DFT results

r2SCAN+rVV10 run on bare W(110) slab, full inhibitor layer of (dimethylamino)trimethylsilane (bound by SiMe3(NMe2) → SiC5H14N* + ½ H2), A = 1.48 nm², θ = 2.0 molecules nm⁻² finished: diameter of the widest opening once the most weakly held molecule is removed = 7.0 Å, fraction of the surface covered by the molecules' van der Waals spheres = 0.84, diameter of the widest opening = 1.4 Å, mean height of the molecules' top atoms above the surface = 5.4 Å
r2SCAN+rVV10 run on bare Mo(110) slab, full inhibitor layer of acetic acid (bound by AcOH → C2H3O* + O* + ½ H2), A = 1.54 nm², θ = 3.9 molecules nm⁻² (remark: the first product reacted further) finished: diameter of the widest opening once the most weakly held molecule is removed = 2.7 Å, fraction of the surface covered by the molecules' van der Waals spheres = 0.85, diameter of the widest opening = 1.7 Å, mean height of the molecules' top atoms above the surface = 3.7 Å
r2SCAN+rVV10 run on a-HfO2 (6.7 OH/nm²), full inhibitor layer of benzenethiol (bound by PhSH + OH* → C6H5S* + H2O), A = 1.19 nm², θ = 4.2 molecules nm⁻² (remark: one patch of a glass that a learned potential made; the full layer is unfavourable at 200 °C and 100 Pa) finished: diameter of the widest opening once the most weakly held molecule is removed = 0.9 Å, fraction of the surface covered by the molecules' van der Waals spheres = 0.97, diameter of the widest opening = 0.9 Å, mean height of the molecules' top atoms above the surface = 4.6 Å
r2SCAN+rVV10 run on bare Cu(111) slab, full inhibitor layer of methoxytrimethylsilane (bound by SiMe3(OMe) → SiC4H11O* + ½ H2), A = 1.48 nm², θ = 2.7 molecules nm⁻² (remark: the full layer is bonded otherwise than a lone molecule; the full layer is unfavourable at 200 °C and 100 Pa; this layer may not form) finished: diameter of the widest opening once the most weakly held molecule is removed = 4.8 Å, fraction of the surface covered by the molecules' van der Waals spheres = 0.92, diameter of the widest opening = 1.2 Å, mean height of the molecules' top atoms above the surface = 5.4 Å